First-principles data

rhombohedral magnesium selenide (MgSe2) (No. 166), under biaxial strain of +1.2% in the (0001) plane | AM05 (remark: without LO-TO splitting) | highest zone-center phonon: 274 cm-1